1. Zn2Al2Se5 (P-3m1): SevenNet-l3i5+D3(BJ) (machine-learned potential) formation energy -0.66 eV atom⁻¹
2. In2CdF4 (I4/mmm): vdW-DF2 formation energy -2.21 eV atom⁻¹
3. ScTaC2 (R-3m): HSE06 formation energy -0.84 eV atom⁻¹
4. CaY3 (P-6m2): PET-OMAD-S (machine-learned potential) formation energy 0.04 eV atom⁻¹